| crystal | symmetry | system | method | result |
|---|---|---|---|---|
| α-germanium nitride | - | Mn_Ge (site 2 of 2), 1/12 substitution | DFT (PBEsol) | net spin magnetic moment per cell 3 μB; highest spin magnetic moment among all atomic sites 2.254 μB |
| monoclinic Mg5Pt2 | C2/c | - | r2SCAN meta-GGA | atomic volume 18.9 A^3/atom |